Calculated properties

Crystal, Symmetry, Method, Remark, ΔHf [eV per atom]
Ni4FeCu, "Pmmm, No. 47", r²SCAN, doubtful: it includes the strain energy of another functional's geometry, 0.00